First-principles data

With r2SCAN+SOC, we obtain for the (10-11) surface of FeNi6 [R-3] (4.1 Å film) a magnetic moment per atom of 1.1 μB per atom.
Calculations on Al₂GaNi₉ [P4/mmm] with DFT (PBEsol) yield a magnetic moment per atom of 0.2 μB per atom.
Calculations on the (110) facet of HfIr₂Mn [Fm-3m] (8.9 Å film) with hybrid DFT (HSE06) yield a magnetic moment per atom of 1.2 μB per atom.
Calculations on a (001)-oriented film of ClNdTe (about 8 Å thick, with S for the outermost Te) with DFT (r2SCAN) yield a magnetic moment per atom of 1.0 μB per atom.
Calculations on the (100) surface of FeCoSn4 [I422] (6.3 Å film) with DFT (PBEsol) yield a magnetic moment per atom of 0.3 μB per atom.
Calculations on CuMoO₄ (copper molybdate) [C2/c] with hybrid DFT (HSE06) yield a magnetic moment per atom of 0.2 μB per atom.
Calculations on the (11-20) facet of PrTe₂Tl [R-3m] (4.5 Å film) with DFT (PBEsol) yield a magnetic moment per atom of 0.5 μB per atom.
Calculations on a (11-20)-oriented film of AuCoIn₂Sb₂ (about 9 Å thick (on the ordered crystal's own axes), with Ag for the outermost In) with DFT (PBEsol) yield a magnetic moment per atom of 0.1 μB per atom.
With DFT (r2SCAN), we obtain for the (110) facet of MnRh₂Sc [Fm-3m] (8.7 Å film) a magnetic moment per atom of 1.2 μB per atom.
Calculations on the (100) facet of Co₅FeNi₁₂ [Cmmm] (10.4 Å film) with r2SCAN+rVV10 yield a magnetic moment per atom of 1.1 μB per atom.
Calculations on the (100) facet of Cr₂O₆Re [P4₂/mnm] (4.5 Å film) with DFT (PBEsol) yield a magnetic moment per atom of 0.6 μB per atom.
With r2SCAN+rVV10, we obtain for Br₆Li₂Re [P-31m] (remark: not the ground state) a magnetic moment per atom of 0.3 μB per atom.
With HISS, we obtain for InRhU [P-62m] a magnetic moment per atom of 0.8 μB per atom.
With DFT (r2SCAN), we obtain for the (101) facet of Fe₄Ni₄Pt₅ [I4/m] (3.4 Å film) a magnetic moment per atom of 1.5 μB per atom.
Calculations on a (0001)-oriented film of Gd₂O₃ (gadolinium oxide) (about 12 Å thick, with Se for the outermost O) with HSEsol yield a magnetic moment per atom of 2.8 μB per atom.
Calculations on a 2D slab of BaF₁₂Rh₂ [P-1] (2 layers) with HISS yield a magnetic moment per atom of 0.3 μB per atom.
With PBEsol+SOC, we obtain for RuIr2Co2 [P-3m1] a magnetic moment per atom of 0.6 μB per atom.
Calculations on Fe5Co3 [I4/mmm] with hybrid DFT (HSE06) yield a magnetic moment per atom of 2.4 μB per atom.
With hybrid DFT (HSE06), we obtain for the (11-20) facet of NiRu [P3m1] (3.9 Å film) a magnetic moment per atom of 1.1 μB per atom.
Calculations on Hf3Ir3Co3Al2In [Imm2] with hybrid DFT (HSE06) yield a magnetic moment per atom of 0.2 μB per atom.
Calculations on the (001) surface of NbV2Ga2 [C2/m] (9.7 Å film) with hybrid DFT (HSE06) yield a magnetic moment per atom of 0.6 μB per atom.
Calculations on a (111)-oriented film of EuPd₃ (about 7 Å thick, with Sc for the outermost Eu) with HSE03 yield a magnetic moment per atom of 0.5 μB per atom.
Calculations on the (100) surface of CaMnAsH [P4/nmm] (5.7 Å film) with mBEEF yield a magnetic moment per atom of 0.7 μB per atom.
With DFT-LDA, we obtain for the (110) surface of NaFeGe2O6 [C2/c] (13.1 Å film) (remark: not the ground state) a magnetic moment per atom of 0.5 μB per atom.